DFT results

When a Bi-for-Cu substitution (site 2 of 2) in permingeatite (Cu$_3$SbSe$_4$) (1 in every 24 substituted) is calculated with DFT (PBEsol), the substitutional energy is 1.01 eV.

We ran HSE06 hybrid DFT on a Hf-for-Y substitution in AlSc$_2$Y (space group P4/mmm, No. 123) (1 in every 8 substituted) and found that its substitutional energy is 0.12 eV.

When an As-for-Ge substitution (next to 1 Ge, 1 Si and 2 Sn) in Ge$_3$Si$_4$Sn$_3$ (space group Cm, No. 8) (1 in every 9 substituted) is calculated with SevenNet-l3i5 (machine-learned potential), the substitutional energy is 0.24 eV.

We ran r2SCAN meta-GGA on a Fe-for-Cu substitution in wurtzite-stannite Cu$_2$HgS$_4$Si (1 in every 8 substituted) and found that its substitutional energy is 0.70 eV.

We ran r2SCAN meta-GGA on an Ir-for-Ag substitution in CuAl2-type AgIn$_2$ (1 in every 8 substituted) and found that its substitutional energy is -0.59 eV.

When a P-for-Te substitution (site 3 of 3) in Hf$_4$S$_4$SeTe$_3$ (space group P1, No. 1) (1 in every 6 substituted) is calculated with rev-vdW-DF2 (remark: doubtful: it relaxed to a cell whose proportions differ from the given one's by over 8%), the substitutional energy is 0.76 eV.

When Br substituting for Se in Hg3ZnS2Se2 (space group Pmm2) (1 in 8) is calculated with DFT-LDA (remark: doubtful), the substitutional energy is -0.20 eV.

We ran PET-OMAD-S (machine-learned potential) on Sn substituting for Ga (site 1 of 3) in La2Pt3InGa4 (space group C222) (1 in 12) and found that its substitutional energy is 0.15 eV.

When a Hf-for-Sr substitution in Al$_4$O$_7$Sr (space group C2/c, No. 15) (1 in every 4 substituted) is calculated with WC (remark: doubtful: it includes the strain energy of another functional's geometry), the substitutional energy is 4.97 eV.

We ran DFT (PBEsol) on Sc substituting for Yb in YbHg2 (space group P6/mmm) (1 in 12) and found that its substitutional energy is 0.45 eV.

When a Ta-for-Hf substitution in HfPd$_4$Pt$_3$ (space group C2/m, No. 12) (1 in every 4 substituted) is calculated with DFT (PBEsol) (remark: doubtful: it relaxed to a cell whose proportions differ from the given one's by over 8%), the substitutional energy is 1.09 eV.

We ran r2SCAN+D3(BJ) on N substituting for O (site 2 of 3) in NaLi2AsO4 (space group Pmn21) (1 in 16) (remark: doubtful: it includes the strain energy of another functional's geometry) and found that its substitutional energy is 5.09 eV.

We ran BEEF-vdW on an As-for-Te substitution in MnPd$_2$Te$_4$ (space group I4$_1$/amd, No. 141) (1 in every 16 substituted) (remark: doubtful: it includes the strain energy of another functional's geometry) and found that its substitutional energy is 0.47 eV.

We ran DFT (PBEsol) on V substituting for Mo in TiMoAlN (space group P63mc) (1 in 8) and found that its substitutional energy is -1.20 eV.

We ran DFT (PBEsol) on an In-for-Ga substitution (4-fold site) in Ba$_2$CuGa$_3$Ge$_4$ (space group C222, No. 21) (1 in every 9 substituted) and found that its substitutional energy is 0.35 eV.

When Sb substituting for Bi (9-fold site) in Ba7Bi3O2 (space group I4/mmm) (1 in 6) is calculated with DFT (PBEsol), the substitutional energy is -0.24 eV.